DFT results

Within rev-vdW-DF2//r²SCAN+rVV10, the reaction H2S(g) → SH* + H* (dissociative adsorption) at the two atoms of one dimer (bare Si and bare Si) on otherwise Cl-covered Si(001)-2×1 (2.36 nm² cell) (remark: not checked against measurements) is found to have an adsorption energy prior to reaction, negative for binding of -1.14 eV and an energy change on going from the separated reactants to the product of -2.56 eV.
Within rev-vdW-DF2//r²SCAN+rVV10, the reaction O-H* + BBr3 → O-BBr2* + HBr (first ligand exchange) on hydroxylated α-cristobalite SiO2(101) with 4.9 single silanols per nm² (surface supercell of 1.63 nm²) (remark: not checked against measurements) is found to have an adsorption energy prior to reaction, negative for binding of -0.68 eV, an E(separated products) − E(separated reactants) of -0.66 eV, an energy change from the separated reactants to the separated products, at the energetically preferred site found of -0.74 eV, a product-complex energy relative to the separated reactants (products adsorbed, not yet desorbed) of -1.04 eV and an energy of desorption of the gaseous product of 0.38 eV.